Simulation summary

Compound; Case; Functional; Remark; Common logarithm of the desorption rate coefficient k_des in s⁻¹ at 200 °C; Common logarithm of the desorption rate coefficient k_des in s⁻¹ at 300 °C; Common logarithm of the desorption rate coefficient k_des in s⁻¹ at 400 °C
Al(CH2CHCH2)Cl2 adsorbed on Al-terminated Ni2Al3(10-11); -; detailed balance with unit sticking on optB88-vdW//rev-vdW-DF2; the same calculation in rev-vdW-DF2 missed its lab check on binding energies; -10.8; -5.6; -1.9
CH₃CHCHC(CH₃)O adsorbed on Al/Cu-terminated θ-CuAl₂(101); -; detailed balance with unit sticking on optB88-vdW//rev-vdW-DF2; the same calculation in rev-vdW-DF2 missed its lab check on binding energies; -0.4; 2.9; 5.2
AlCl₃ on the Al-terminated (110) surface of D0₂₃ ZrAl₃; -; detailed balance with unit sticking on r2SCAN+rVV10//rev-vdW-DF2; the same calculation in rev-vdW-DF2 missed its lab check on binding energies; -7.4; -3.3; -0.4
Cu(hfac)2 adsorbed on Al/Cu-terminated η2-CuAl(001) (axes b < c < a); hfac: hexafluoroacetylacetonate; detailed balance with unit sticking on optB88-vdW//rev-vdW-DF2; the same calculation in rev-vdW-DF2 missed its lab check on binding energies; -41.3; -30.7; -23.4